DFT results

NiAu₂O₂ [No. 166], (001)-oriented surface, slab: large | r2SCAN | hydrogen adsorption energy calculated with the r²SCAN functional: -1.96 eV
Ni₃Zn₂B [No. 213], (110)-oriented surface, slab: large | r2SCAN | hydrogen adsorption energy calculated with the r²SCAN functional: -0.63 eV
LiTi₃S₆ [No. 164], (0001)-oriented surface | r2SCAN | hydrogen adsorption energy calculated with the r²SCAN functional: 0.41 eV
Ni₅Zn₃Ga₂ [No. 65], (511)-oriented surface | r2SCAN | hydrogen adsorption energy calculated with the r²SCAN functional: -0.62 eV | *CH₃ adsorption energy ΔE from r2SCAN: 0.66 eV | atomic hydrogen adsorption energy minus CH₃ adsorption energy from the r²SCAN meta-GGA: -1.28 eV
E-phase TiNiSi, slab: large | r2SCAN | hydrogen adsorption energy calculated with the r²SCAN functional: -1.02 eV | nitrogen adsorption energy calculated with the r²SCAN functional: -1.98 eV | r²SCAN adsorption energy difference ΔE_H* − ΔE_N*: 0.96 eV
ScVC₂ [No. 194], (0001)-oriented surface, slab: large | r2SCAN | hydrogen adsorption energy calculated with the r²SCAN functional: -1.21 eV | chlorine adsorption energy calculated with the r²SCAN functional: -3.23 eV | r²SCAN adsorption energy difference ΔE_H* − ΔE_Cl*: 2.02 eV
TaNb₄Bi [No. 59], (001)-oriented surface, slab: large | r2SCAN | hydrogen adsorption energy calculated with the r²SCAN functional: -0.65 eV | chlorine adsorption energy calculated with the r²SCAN functional: -1.60 eV | r²SCAN adsorption energy difference ΔE_H* − ΔE_Cl*: 0.95 eV
Ti₄SiN₂ [No. 63], (130)-oriented surface | r2SCAN | hydrogen adsorption energy calculated with the r²SCAN functional: -1.35 eV
Ti₂SnB₂ [No. 187], (0001)-oriented surface, slab: large | r2SCAN | hydrogen adsorption energy calculated with the r²SCAN functional: -1.34 eV | *CH₃ adsorption energy ΔE from r2SCAN: -0.80 eV | atomic hydrogen adsorption energy minus CH₃ adsorption energy from the r²SCAN meta-GGA: -0.54 eV
Li₂Ta₃N₄ [No. 194], (0001)-oriented surface, slab: large | r2SCAN | hydrogen adsorption energy calculated with the r²SCAN functional: 0.02 eV
CsRhPtGe₂ [No. 119], (001)-oriented surface, slab: large | r2SCAN | hydrogen adsorption energy calculated with the r²SCAN functional: 0.20 eV | *CO adsorption energy ΔE from r2SCAN: -0.33 eV | atomic hydrogen adsorption energy minus CO adsorption energy from the r²SCAN meta-GGA: 0.53 eV
molybdenum diarsenide [No. 12], (201̄)-oriented surface | r2SCAN | hydrogen adsorption energy calculated with the r²SCAN functional: 0.05 eV | *OH adsorption energy ΔE from r2SCAN: 0.36 eV | atomic hydrogen adsorption energy minus OH adsorption energy from the r²SCAN meta-GGA: -0.31 eV